First-principles data

r²SCAN+D3(BJ) predicts that AlGa<sub>4</sub>P<sub>5</sub>(100) surface (Imm2, no. 44) (5.8 Å thick) has a CBM depth below vacuum of 5.0 eV. DFT (r2SCAN) gives InLiO<sub>2</sub>(11-20) surface (R-3m, no. 166) (9.5 Å thick) a CBM depth below vacuum of 3.6 eV. r²SCAN+D4 predicts that a sheet of In<sub>2</sub>Al<sub>4</sub>Te<sub>3</sub>Se<sub>3</sub> (remark: doubtful) has a CBM depth below vacuum of 3.6 eV. HSE06@PBE predicts that tetragonal ZnF<sub>2</sub>(001) surface (6.3 Å thick) has a CBM depth below vacuum of 3.7 eV. revTPSS gives a sheet of GeSb<sub>2</sub>Se<sub>4</sub> (R3m, no. 160) (1 monolayer) (remark: doubtful) a CBM depth below vacuum of 4.8 eV. hybrid DFT (HSE06) predicts that the (110) surface of SnGe (F-43m) (6.5 Å film, hydrogen-capped) has a CBM depth below vacuum of 3.3 eV. DFT-LDA predicts that a sheet of Sn<sub>2</sub>S<sub>3</sub>Se (Pm, no. 6) (3-layer slab) (remark: doubtful) has a CBM depth below vacuum of 5.5 eV. DFT-LDA predicts that HgZnMgTe<sub>3</sub>(100) surface (Imm2, no. 44) (11.2 Å thick) has a CBM depth below vacuum of 4.3 eV. DFT (PBE) predicts that cubic ScN(001) surface (13.5 Å thick) has a CBM depth below vacuum of 3.6 eV. DFT-LDA predicts that a (10-10) film of AlAs (ca. 14 Å thick) has a CBM depth below vacuum of 4.1 eV. HSE06@PBE gives a (110) film of InAs (about 9 Å thick, with N for the outermost As) (remark: doubtful: the k-mesh, or the interpolation on it, may be too coarse) a CBM depth below vacuum of 5.2 eV. DFT (PBE) predicts that Sc<sub>2</sub>CaCO<sub>2</sub>(100) surface (I4/mmm, no. 139) (3.9 Å thick) has a CBM depth below vacuum of 1.9 eV. hybrid DFT (HSE06) predicts that Al<sub>3</sub>YN<sub>4</sub>(11-20) surface (P3m1, no. 156) (4.9 Å thick) has a CBM depth below vacuum of 2.4 eV. HSE06@PBE predicts that GaInP<sub>2</sub>(100) surface (Pmn2<sub>1</sub>, no. 31) (8.0 Å thick) has a CBM depth below vacuum of 3.8 eV. hybrid DFT (HSE06) gives a Co substitutional on Cr in a sheet of Cr<sub>2</sub>F<sub>3</sub>Cl<sub>3</sub> (Co doping level: 25%) (remark: doubtful) a CBM depth below vacuum of 6.6 eV. DFT (PBEsol) predicts that Cs<sub>5</sub>ClBr<sub>4</sub>(100) surface (I4/m, no. 87) (16.9 Å thick) has a CBM depth below vacuum of 1.4 eV.